DFT results

## HfTi2TaN4 (space group P2/m, no. 10)
r²SCAN results
plasma frequency: 7.62 eV
rms Fermi velocity: 7.51 ×10⁵ m/s
resistivity times mean free path: 6.63 ×10⁻¹⁶ Ω m²
lowest plasma frequency: 7.21 eV
highest plasma frequency: 7.85 eV
resistivity times mean free path along best axis: 6.24 ×10⁻¹⁶ Ω m²

## Gd2RuOsP2O2 (space group P-4m2, no. 115)
r²SCAN results
plasma frequency: 2.93 eV
rms Fermi velocity: 5.03 ×10⁵ m/s
resistivity times mean free path: 30.5 ×10⁻¹⁶ Ω m²
lowest plasma frequency: 0.37 eV
highest plasma frequency: 3.58 eV
resistivity times mean free path along best axis: 20.5 ×10⁻¹⁶ Ω m²